Computed values

1. Cu2Au2ZrScMg2 [P-4m2], lattice fixed to that of Mg2ScZrAu2Ag2: WC density of states N(E) averaged over approximately E_F ± 0.2 eV 0.636 states/eV per atom